1. Sr2CeThP4 (space group P2/m, No. 10): r2SCAN+rVV10 conduction-band effective mass along b 11 m_e, me* at 4° from [101] 21 m_e, me* at 5° from [10−1] 46 m_e
2. C26H20N2O2S4 (space group P-1, No. 2): r2SCAN+rVV10 electron m* (∥ a) 2.6 m_e, electron m* at 14° relative to the c axis 14 m_e